ZnInAlGeN4 (I-4, No. 82), temperature: 600, bands: hse06, doping: 21
functional: Boltzmann transport with scattering in proportion to the density of states (r2SCAN's bands fitted to HSE06's, with spin-orbit coupling)
Seebeck coefficient with 10²¹ holes per cm³ at 600 K, with scattering in proportion to the density of states: 71 μV/K

BeHfSiO5 (P1, No. 1)
functional: r²SCAN
formation energy: -3.12 eV/atom

Al9Bi2Sb9 (R3m, No. 160)
functional: r²SCAN
volume: 30.2 Å³/atom

KMo4O6 (P4/mbm, No. 127)
functional: r²SCAN
volume: 12.2 Å³/atom

Ag4Ni3O8 (C2/m, No. 12)
functional: r2SCAN+U+rVV10
density: 7.13 g/cm³
energy above competing phases: 151 meV/atom
states at Fermi level: 0.24 per eV per atom

ScCoB4 (Cmmm, No. 65)
functional: r²SCAN
density: 4.76 g/cm³
energy above competing phases: -38 meV/atom
cohesive energy: 6.21 eV/atom
states at Fermi level: 0.26 per eV per atom

Pb2Bi (P-3m1)
functional: r²SCAN
formation energy: 0.08 eV/atom

Mg3VO4 (Pm-3m, No. 221), temperature: 300
functional: HSE06
remark: without scattering by spins
lattice thermal conductivity in its best direction at 300 K by the Boltzmann equation in HSE06: 43.90 W/(m K)
mean lattice thermal conductivity with one isotope of each element at 300 K by the Boltzmann equation in HSE06: 45.88 W/(m K)
lattice thermal conductivity along a at 300 K by the Boltzmann equation in HSE06: 43.90 W/(m K)
lattice thermal conductivity along b at 300 K by the Boltzmann equation in HSE06: 43.90 W/(m K)
lattice thermal conductivity along c at 300 K by the Boltzmann equation in HSE06: 43.90 W/(m K)